Computed values

formula & space group & system & method & remark & result \\
\hline
tetragonal YSi$_{3}$ & No. 139 & Hf atom occupying an Y lattice site (HfY) (site 1 of 2), 25% Hf & DFT (r2SCAN) & - & density of states within about 0.4 eV of the Fermi level 0.387 states/eV per atom \\
SnGe2 & Pmm2 & In substituting for Sn (site 2 of 4), 1 in 8 & optB88-vdW & - & density of states within about 0.4 eV of the Fermi level 0.110 states/eV per atom \\
α-titanium & - & substitutional Ga (GaTi), 5.56% Ga & WC & - & density of states within about 0.4 eV of the Fermi level 1.267 states/eV per atom \\
hexagonal Mg$_{3}$Pd & No. 185 & neutral vacant Pd site (VPd), 24-atom cell & r2SCAN+D3(BJ)-ATM & - & density of states within about 0.4 eV of the Fermi level 0.402 states/eV per atom \\
GdCd2 & P6/mmm & - & HISS & - & density of states within about 0.4 eV of the Fermi level 0.508 states/eV per atom; spin polarisation near the Fermi level 18.28 %; largest spin moment on one atom 7.402 μB \\
monoclinic Ag$_{5}$Cu$_{4}$ & No. 12 & Pt atom occupying an Ag lattice site (PtAg) (site 2 of 3), 1 in 20 & DFT-PBEsol & - & density of states within about 0.4 eV of the Fermi level 0.301 states/eV per atom \\
orthorhombic Ba$_{2}$Pd$_{3}$AgIn$_{4}$ & No. 21 & - & DFT (LDA) & - & density of states within about 0.4 eV of the Fermi level 0.585 states/eV per atom \\
rhombohedral Mn$_{2}$Ni$_{3}$Ge & No. 166 & neutral Ni antisite on the Ge site (NiGe), 24-atom cell & hybrid DFT (HSE06) & - & density of states within about 0.4 eV of the Fermi level 0.371 states/eV per atom; spin polarisation near the Fermi level -31.07 %; net spin moment of the cell 40.97 μB; largest spin moment on one atom 4.296 μB \\
L12 TaCo3 & Pm-3m & Pt substituting for Ta, 1 in 8 & DFT (r2SCAN) & - & density of states within about 0.4 eV of the Fermi level 0.707 states/eV per atom; spin polarisation near the Fermi level -77.80 %; net spin moment of the cell 18.94 μB; largest spin moment on one atom 1.192 μB \\
cubic Au (gold) & No. 229 & substitutional Cr (CrAu), 3.12% Cr & DFT-PBEsol & - & density of states within about 0.4 eV of the Fermi level 0.322 states/eV per atom; spin polarisation near the Fermi level 10.55 %; net spin moment of the cell 3.983 μB; largest spin moment on one atom 3.648 μB \\
Hf3NbMo2N6 & R3 & W substituting for Hf (site 3 of 3), 1 in 12 & DFT-PBEsol & - & density of states within about 0.4 eV of the Fermi level 0.263 states/eV per atom \\
tetragonal Ba$_{2}$RhPdGa & No. 129 & neutral Pd antisite on the Ga site (PdGa), 30-atom cell & DFT (LDA) & - & density of states within about 0.4 eV of the Fermi level 0.506 states/eV per atom \\
half-Heusler ZrRuSb & - & - & LDA (VWN) & - & density of states within about 0.4 eV of the Fermi level 1.119 states/eV per atom \\
cubic TiAu$_{2}$Al & No. 225 & Pt atom occupying an Au lattice site (PtAu), 1 in 16 & r2SCAN+rVV10+SOC & - & density of states within about 0.4 eV of the Fermi level 0.518 states/eV per atom \\
tetragonal CaPdPtAu$_{4}$ & No. 119 & - & DFT (r2SCAN) & - & density of states within about 0.4 eV of the Fermi level 0.378 states/eV per atom; shear modulus (Hill average) 36.90 GPa; Young's modulus (Hill average) 101.5 GPa; energy of mixing from CaPd2Au4 and CaPt2Au4 in the I4/mmm structure -0.812 meV/atom; Poisson's ratio (Hill average) 0.375; longitudinal speed of sound in a polycrystal 3.567 km/s \\
cubic TaNb$_{3}$B$_{4}$ & No. 221 & - & DFT (r2SCAN) & - & density of states within about 0.4 eV of the Fermi level 0.203 states/eV per atom; energy of mixing from TaB and NbB in the Fm-3m structure -0.589 meV/atom \\
tetragonal Mo$_{6}$PtNi & No. 123 & neutral vacant Ni site (VNi), 32-atom cell & AM05 & - & density of states within about 0.4 eV of the Fermi level 0.925 states/eV per atom \\
trigonal NbWAlC & No. 164 & neutral Al antisite on the C site (AlC) (next to 6 W), 32-atom cell & hybrid DFT (HSE06) & - & density of states within about 0.4 eV of the Fermi level 0.307 states/eV per atom \\
BaSr & P63/mmc & - & DFT (r2SCAN) & - & density of states within about 0.4 eV of the Fermi level 1.482 states/eV per atom \\
half-Heusler UNiSn & - & Cu atom occupying a Ni lattice site (CuNi), 1 in 8 & DFT-PBEsol & - & density of states within about 0.4 eV of the Fermi level 2.133 states/eV per atom; spin polarisation near the Fermi level 82.21 %; net spin moment of the cell 16.66 μB; largest spin moment on one atom 1.815 μB \\
cubic Hf$_{4}$Co$_{7}$Ge$_{6}$ & No. 229 & Ni atom occupying a Co lattice site (NiCo) (6-fold site), 1 in 14 & DFT (r2SCAN) & - & density of states within about 0.4 eV of the Fermi level 0.512 states/eV per atom \\
tetragonal Ba$_{2}$Zn$_{3}$TlSn$_{4}$ & No. 115 & - & DFT (r2SCAN) & doubtful & density of states within about 0.4 eV of the Fermi level 0.245 states/eV per atom \\
tetragonal La$_{5}$AgSn$_{2}$ & No. 139 & Li atom occupying an Ag lattice site (LiAg), 1 in 4 & hybrid DFT (HSE06) & - & density of states within about 0.4 eV of the Fermi level 0.874 states/eV per atom \\
V7Pt & Im-3m & Ni substituting for Pt, 1 in 4 & DFT (r2SCAN) & - & density of states within about 0.4 eV of the Fermi level 1.183 states/eV per atom \\
tetragonal Ti$_{6}$Mo$_{3}$WRh$_{2}$ & No. 107 & - & DFT (LDA) & - & density of states within about 0.4 eV of the Fermi level 1.015 states/eV per atom \\
tetragonal MoNi$_{14}$Ge & No. 123 & Cu atom occupying a Ni lattice site (CuNi) (site 4 of 5), 1 in 28 & DFT-PBEsol & - & density of states within about 0.4 eV of the Fermi level 1.419 states/eV per atom; net spin moment of the cell 5.463 μB; largest spin moment on one atom 0.534 μB \\
full-Heusler MnCo$_{2}$Sn & - & Ta atom occupying a Sn lattice site (TaSn), 1 in 8 & DFT-PBEsol & - & density of states within about 0.4 eV of the Fermi level 0.415 states/eV per atom; spin polarisation near the Fermi level 50.39 %; net spin moment of the cell 41 μB; largest spin moment on one atom 3.338 μB \\
Sr2Au4InSn3 & C222 & Ga substituting for Au (site 2 of 3), 1 in 12 & hybrid DFT (HSE06) & - & density of states within about 0.4 eV of the Fermi level 0.319 states/eV per atom \\
tetragonal Ti$_{4}$FeRh & No. 123 & - & SOGGA11 & - & density of states within about 0.4 eV of the Fermi level 1.113 states/eV per atom \\
tetragonal Mo$_{7}$Ag & No. 123 & - & DFT (r2SCAN) & - & density of states within about 0.4 eV of the Fermi level 0.789 states/eV per atom \\
hexagonal W$_{2}$Ru$_{3}$Ir$_{3}$ & No. 187 & neutral W antisite on the Ru site (WRu), 24-atom cell & r2SCAN+SOC & - & density of states within about 0.4 eV of the Fermi level 0.592 states/eV per atom \\
tetragonal ScHf$_{3}$Ir$_{12}$ & No. 123 & - & DFT-PBEsol & - & density of states within about 0.4 eV of the Fermi level 0.826 states/eV per atom \\